Calculated properties

CH3CH(CH3)OH adsorbed on the Si-terminated C54 TiSi2(111) surface by rev-vdW-DF2 (remark: this method missed its lab check) -> adsorption energy (negative if bound) -0.57 eV, formation energy (against CH4(g), H2O(g) and H2(g)) 1.56 eV
4H-SiC in P6_3mc, Ir_C defect, on the 2a site with 4 Si neighbours at a mean 1.89 Å by HSE06 hybrid DFT -> highest stable charge 1 e, lowest stable charge -1 e
InGaZnO4 with an amorphous structure, O atom (bonded to 2 In and 1 Zn; 3.81 Å from the defect) at interstitial H (charge +1; as a hydroxyl; nearest metals Ga at 2.4 Å, In at 2.5 Å, In at 2.7 Å, In at 2.9 Å and In at 3.0 Å) by r2SCAN meta-GGA (remark: not checked against measurements; a learned potential made the glass; without the cell's charged background, about 0.2 eV higher per unit of positive charge; with the core hole its sign may differ) -> initial-state O 1s binding-energy shift (relative to its element's mean in the defect-free film) -0.21 eV, initial-state O 1s binding-energy shift (relative to the same atom without the defect) 0.32 eV
dissociation of adsorbed NH into adsorbed H and N on Al-terminated RuAl(100) by rev-vdW-DF2 (remark: this method missed its lab check) -> activation barrier from the adsorbed reactant 1.58 eV
the aqueous cleavage of the Si-O bond of SiF3-OSi(OH)2F (a cluster model of SiO2) by HF, 3 further explicit waters, etchant at 1 mol/L, associative path by ωB97M-V/SMD//B3LYP-D4 (remark: this method missed its lab check; in ωB97M-V/SMD it lies below a neighboring minimum, so is no barrier from that side) -> Gibbs energy of the third transition state relative to the separated reactants (H transfer, 25 °C) -0.2 kJ/mol
Si0.5Ge0.5(100)-(2×1), with one H on each dimer atom, reaction Si-H* + PH3 → Si-PH2* + H2, 1.22 nm² cell by rev-vdW-DF2//r2SCAN+rVV10 (remark: not checked against measurements; one random arrangement of the alloy) -> reaction energy (from the separated reactants to the adsorbed products) -0.35 eV, reaction energy (from the separated reactants to the separated products) -0.31 eV, desorption energy of the gaseous product 0.04 eV
originally adsorbate-free Si(100) with buckled dimer rows in p(2×2) order, with 5.1 HBr nm⁻² added by adsorption, removal of one surface atom as SiBr2(g), 1.18 nm² cell by HSE06//r2SCAN+rVV10 (remark: not checked against measurements; a rebuilt layer, which a real surface needn't reach; an upper bound) -> removal energy (at the easiest site found, with any ligands taken from the surface) 3.05 eV
YZn3 in Pnma, r2SCAN structure, axes b < a < c by HSE06 + Boltzmann transport with a constant mean free path (remark: not checked against measurements) -> transverse orbital magnetoresistance Δρ/ρ (averaged over three axes, with field times mean free path at 100 T nm) 2.0 %, transverse orbital magnetoresistance Δρ/ρ (averaged over three axes, with field times mean free path at 1000 T nm) 49 %, longitudinal orbital magnetoresistance Δρ/ρ (averaged over three axes, with field times mean free path at 100 T nm) 0.69 %, longitudinal orbital magnetoresistance Δρ/ρ (averaged over three axes, with field times mean free path at 1000 T nm) 14 %
monoclinic HfO2 in P2_1/c, Ru_Hf defect, charge -3, spin 1/2, about C1 symmetry, nucleus: O with 3 Hf at 2.04 to 2.13 Å, 3.14 Å from the atom with the most spin by r2SCAN on HSE06 geometries (remark: this charge is never the stable one; in a test radical the isotropic part was over 25% off the all-electron value) -> isotropic ¹⁷O hyperfine coupling a -2.51 MHz, axial ¹⁷O hyperfine coupling b (A∥ = a + 2b) -0.61 MHz
unimolecular decomposition of SiBrI2(g) to SiBrI(g) and I(g) by r2SCAN-D4//ωB97X-D3(BJ) (remark: not checked against measurements) -> bond dissociation energy at 0 K 1.77 eV
In-Ga-Zn oxide (amorphous, 4:2:3 metal atomic ratio), O atom (bonded to 1 In and 2 Ga; 2.62 Å from the defect) at an O vacancy holding one H (charge -1; as H on metal; the missing O was bonded to 2 In and 2 Ga; nearest metals In at 1.5 Å, Zn at 1.7 Å, In at 2.3 Å, Ga at 2.8 Å and Ga at 3.7 Å) by LAK on r2SCAN geometries (remark: such values missed their lab check; a learned potential made the glass; metals trap two of the electrons, and in HSE06 such forms are almost never as stable as charge +1; the sign means little, as η is near 1) -> quadrupole coupling C_Q of ¹⁷O -3.88 MHz
α-cristobalite SiO2(101) with 4.9 single silanols per nm², Ga atom (in C2H8GaHfO3; bonded to 2 O and 2 C) of the adsorbed product of the step Hf-O-H* + GaMe3 → Hf-O-GaMe2* + CH4 (earlier: HfCl4 binds at O-H and loses Cl as HCl, then H2O replaces the grafted group's Cl with OH, releasing HCl (three times)), coverage 0.61 per nm² by PBEsol ΔSCF on r2SCAN+rVV10 geometries (remark: not checked against measurements; the product may have lower forms) -> core-level Ga 2p3/2 binding-energy shift (relative to Ga bonded to 3 C in gaseous GaMe3) -0.34 eV
CuAu-ordered GaAlAs2 in P-4m2, Pt on Ga's site, an ordered alloy, in the growth that favours it most, with chemical potentials relative to the elements of -1.24 eV for Pt and -0.64 eV for Ga by r2SCAN with HSE06 band edges (remark: the defect may not keep this charge in a larger cell; not checked against measurements) -> formation energy with Fermi level at valence band top (charge +3) 3.07 eV
the gas-phase dissociative electron attachment e⁻ + SnOCl → SnO⁻ + Cl by B2GP-PLYP-D3(BJ)//ωB97X-D3(BJ) (remark: not checked against measurements) -> thermochemical threshold energy at 0 K 1.07 eV
gas-phase dissociative electron attachment e⁻ + GaH(OMe)2 → Ga(OMe)2 + H⁻ by PBE0-D3(BJ)//ωB97X-D3(BJ) (remark: not checked against measurements) -> thermochemical threshold energy at 0 K 2.65 eV
the aqueous cleavage of the Si-O bond of Si(OH)3-OGa(OH)2(H2O) (a cluster model of a silicate of Ga) by H3PO4, 3 further explicit waters, etchant at 1 mol/L, an alternative to the lowest path found, associative path by ωB97M-V/SMD//B3LYP-D4 (remark: this method missed its lab check; the metal has fewer neighbors than in many solids, so may react far more easily than its film; the metal may hold too few waters; forms with a further bridge, which can be much lower, were left out) -> Gibbs energy barrier at 25 °C (largest rise from the reactants or any minimum reached first) 68.2 kJ/mol